Calculated properties

Task: estimate the r²SCAN-D4/SMD//B3LYP-D4 result for neutral aqueous hydrolysis of InF2(H2O)–NHIn(OH)2(H2O) (a cluster mimicking InN) at the In–N bond (hydrolysis in pure H₂O, 3 explicit waters in addition to the reactants) (remark: this method missed its lab check; the metal has fewer neighbors than in many solids, so may react far more easily than its film; the metal may hold too few waters; ωB97M-V's barriers on metals are below measured ones; forms with a further bridge, which can be much lower, were left out).
Answer: Gibbs energy of activation at 25 °C taken as the largest increase from the reactants or any preceding minimum 62.9 kJ/mol and log10 of the Eyring rate constant per bond (s⁻¹) in pure water at 25 °C 1.8

Q: What does ωB97M-V/SMD//B3LYP-D4 give for the aqueous cleavage of the Si-N bond of SiF3-N(SiH3)2 (a cluster model of silicon nitride) by water (6 further explicit waters, in pure water, an alternative to the lowest path found, associative path) (remark: this method missed its lab check; ωB97M-V's Si-N barriers are far below those from measured etch rates)?
A: The Gibbs energy of activation at 25 °C taken as the largest increase from the reactants or any preceding minimum is 38.7 kJ/mol.

Task: estimate the PBE0-D3(BJ)/SMD//B3LYP-D4 result for Al-N bond oxidation in an aqueous medium with Br2 as the oxidizing agent (AlN represented by an Al(OH)2(H2O)-NH2 cluster) (stepwise oxidation mechanism, 3 additional explicit waters, etchant concentration 1 mol/L) (remark: this method missed its lab check; the metal has fewer neighbors than in many solids, so may react far more easily than its film; the metal may hold too few waters; ωB97M-V's barriers on metals are below measured ones).
Answer: Gibbs energy of activation at 25 °C taken as the largest increase from the reactants or any preceding minimum 91.7 kJ/mol and log10 k (Eyring, per bond, k in s⁻¹, 25 °C, 1 M etchant) -3.3

Q: What does ωB97M-V/C-PCM//B3LYP-D4 give for the aqueous cleavage of the Si-Ge bond of SiH2(GeH3)-GeH3 (a cluster model of SiGe) by HF2⁻ (no further explicit waters, etchant at 1 mol/L, associative path) (remark: this method missed its lab check; with so few waters the barrier may be far off; ωB97M-V's barriers for Ge and SiGe are far above those from measured etch rates)?
A: The Gibbs energy of activation at 25 °C taken as the largest increase from the reactants or any preceding minimum is 60.5 kJ/mol and the log10 k (Eyring, per bond, k in s⁻¹, 25 °C, 1 M etchant) is 2.2.

Q: What does ωB97M-V/C-PCM//B3LYP-D4 give for OH⁻ attack on the Si-C bond of SiH-CH2 at one corner of cage Si4(CH2)6, the remaining corners capped with H, in water (cluster model of SiC) (3 additional explicit waters, etchant concentration 1 mol/L, direct mechanism with no adduct formation, alternative to the lowest-energy path located) (remark: this method missed its lab check)?
A: The Gibbs energy of activation at 25 °C taken as the largest increase from the reactants or any preceding minimum is 135.8 kJ/mol.

Task: estimate the ωB97M-V/C-PCM//B3LYP-D4 result for the aqueous cleavage of the Ge-N bond of GeF3-NH2 (a cluster model of the oxidised surface of a nitride of Ge) by H3PO4 (3 further explicit waters, etchant at 1 mol/L, an alternative to the lowest path found, associative path) (remark: this method missed its lab check; rough, as a constrained structure stands in for a saddle).
Answer: Gibbs energy of activation at 25 °C taken as the largest increase from the reactants or any preceding minimum 96.2 kJ/mol

Task: estimate the r²SCAN-D4/SMD//B3LYP-D4 result for aqueous Si–N cleavage of the SiF3-NHSiH3 cluster model of SiN_x with water as the reactant and H2SO4 as the promoter (associative route in 1 M pre-associated etchant with 3 extra explicit solvent waters) (remark: this method missed its lab check; rough, as its top isn't a saddle; ωB97M-V's Si-N barriers are far below those from measured etch rates).
Answer: ΔG‡ at 25 °C (maximum rise in G from the reactants or any prior on- or off-path minimum) 42.7 kJ/mol

Task: estimate the ωB97M-V/SMD//B3LYP-D4 result for the aqueous cleavage of the Si-O bond of Si(OSiH3)(OH)2-OSiH3 (a cluster model of SiO2) by water (no further explicit waters, etchant at 1 mol/L, an alternative to the lowest path found, associative path) (remark: this method missed its lab check).
Answer: Gibbs energy of activation at 25 °C taken as the largest increase from the reactants or any preceding minimum 145.1 kJ/mol

Q: What does PBE0-D3(BJ)/SMD//B3LYP-D4 give for acid hydrolysis of the Si–O bond in the SiO2 cluster model SiF3-OSi(OH)3 by aqueous H3O⁺ (explicit solvation by 4 further H2O, 1 mol dm⁻³ etchant, by an associative mechanism) (remark: this method missed its lab check; probably too high, as the hydronium must stay beside the bond)?
A: The Gibbs energy of activation at 25 °C taken as the largest increase from the reactants or any preceding minimum is 49.4 kJ/mol and the log10 k (Eyring, per bond, k in s⁻¹, 25 °C, 1 M etchant) is 4.1.

Q: What does ωB97M-V/C-PCM//B3LYP-D4 give for the aqueous cleavage of the Si-O bond of Si-OH at a corner of the cube Si8O12, whose other corners bear H (a cluster model of SiO2) by water (3 further explicit waters, in pure water, an alternative to the lowest path found, associative path) (remark: this method missed its lab check)?
A: The Gibbs energy of activation at 25 °C taken as the largest increase from the reactants or any preceding minimum is 110.5 kJ/mol.

Task: estimate the LC-ωPBE-D3(BJ)/SMD//B3LYP-D4 result for the aqueous cleavage of the Ge-Si bond of Ge(OH)-Si at a corner of a ten-atom cage cut from silicon and capped with H, as on a (111) face, with Si elsewhere (a cluster model of SiGe) by HF (3 further explicit waters, etchant at 1 mol/L, direct path with no adduct) (remark: this method missed its lab check; ωB97M-V's barriers for Ge and SiGe are far above those from measured etch rates).
Answer: Gibbs energy of activation at 25 °C taken as the largest increase from the reactants or any preceding minimum 171.8 kJ/mol and log10 k (Eyring, per bond, k in s⁻¹, 25 °C, 1 M etchant) -17.3

Q: What does ωB97M-V/C-PCM//B3LYP-D4 give for HF-mediated Si–N bond cleavage in the Si(NHSiH3)(NH2)2-NH2 cluster model of SiN_x in water (explicit solvation by 3 further H2O, 1 mol dm⁻³ etchant, by an associative mechanism) (remark: this method missed its lab check; ωB97M-V's Si-N barriers are far below those from measured etch rates)?
A: The ΔG‡ at 25 °C (maximum rise in G from the reactants or any prior on- or off-path minimum) is 21.6 kJ/mol.

Task: estimate the ωB97M-V/C-PCM//B3LYP-D4 result for Si-Ge bond oxidation in an aqueous medium with H2O2 as the oxidizing agent (SiGe represented by a SiH2(GeH3)-GeH3 cluster) (1 further explicit water, etchant at 1 mol/L, one-step oxidation) (remark: this method missed its lab check; ωB97M-V's barriers for Ge and SiGe are far above those from measured etch rates).
Answer: Gibbs energy of activation at 25 °C taken as the largest increase from the reactants or any preceding minimum 148.2 kJ/mol and log10 k (Eyring, per bond, k in s⁻¹, 25 °C, 1 M etchant) -13.2

Task: estimate the PBE0-D3(BJ)/SMD//B3LYP-D4 result for Si-Br bond cleavage in Si(SiH3)3-Br (cluster model of halogen-etched Si) by aqueous OH⁻ (plus 6 explicit H2O, etchant conc. 1 M, proceeding associatively on a path other than the lowest found) (remark: this method missed its lab check; rough, as a constrained structure stands in for a saddle).
Answer: Gibbs energy of activation at 25 °C taken as the largest increase from the reactants or any preceding minimum 36.8 kJ/mol

Q: What does PBE0-D3(BJ)/SMD//B3LYP-D4 give for water-induced Ge–N bond breaking at an oxidized germanium nitride surface under aqueous conditions (cluster model: GeF3-NHGe(OH)3) (associative pathway in pure water, 3 extra explicit H2O) (remark: this method missed its lab check)?
A: The Gibbs energy of activation at 25 °C taken as the largest increase from the reactants or any preceding minimum is 40.1 kJ/mol and the log10 of the Eyring rate constant per bond (s⁻¹) in pure water at 25 °C is 5.8.